Computed values

crystal; symmetry; case; method; remark; result
ScNi4Sn; F-43m; -; r2SCAN; -; "superconducting temperature at other mu star (0.10) 0.46 K; superconducting temperature at other mu star (0.16) 0.00 K"
AlGeTe₃; P-31m; -; r2SCAN+rVV10; -; isochoric specific heat at 298 K 0.246 J/(g K)
ordered Ga₁.₇₅Al₀.₂₅O₃; P-1; -; r2SCAN; -; highest polar longitudinal frequency 805 cm-1
SiP₂S₆; R3; -; r2SCAN; -; "powder d 11.2 pm/V; largest d with pump and harmonic polarised alike 15.9 pm/V; Miller ratio 0.068 pm/V"
beta′-AgZn; Pm-3m; Zn 2p core level, reference: zinc, in space group 194; r2SCAN; -; "binding energy from the Fermi level 1021.84 eV; binding energy shift 0.04 eV; initial state part of the shift -0.16 eV; screening part of the shift 0.20 eV"
Ba5HfN4F2; Amm2; -; r2SCAN; -; calculated least direct gap with spin-orbit coupling 1.22 eV
BaAs₂; Pc; -; HSE06 with spin–orbit coupling; -; "undoped Seebeck coefficient with scattering by density of states (600 K) -657 μV/K; undoped Seebeck coefficient with scattering by density of states (900 K) -432 μV/K"
Ca₅TiN₄F₂; Amm2; -; r2SCAN; signs depend on the cell's orientation; "Pockels coefficient (r23) 4.70 pm/V; Pockels coefficient (r42) 4.26 pm/V; Pockels coefficient (r33) -2.71 pm/V; Pockels coefficient (r51) -2.53 pm/V; Pockels coefficient (r13) -1.67 pm/V"
Ca₃SiO₄Cl₂; P2₁/c; -; HSE06; -; "electronic permittivity 2.77; refractive index 1.66; birefringence 0.027; reflectance below the gap 0.062; electronic polarisability 15.2 Å³ per formula unit"
DyTiO3Cl; C2/m; at 300 K; r2SCAN; -; "frequency below which heat is carried (50%) 58 cm-1; frequency below which heat is carried (90%) 265 cm-1"
ZnNi(CN)4; P42/mcm; -; r2SCAN; -; "strongest Raman line 2274 cm-1; strongest Raman line percent of area 41; strongest Raman line efficiency 280 ×10⁻⁹ per cm per sr; total Raman efficiency 690 ×10⁻⁹ per cm per sr; mean electronic permittivity 2.68"
gamma2-CoZn₁₃; -; -; r2SCAN; -; "highest mode slope 5.3 cm-1/GPa; highest mode Gruneisen parameter 2.03; least Gruneisen parameter of modes from 50 cm-1 0.4; bulk modulus 102 GPa"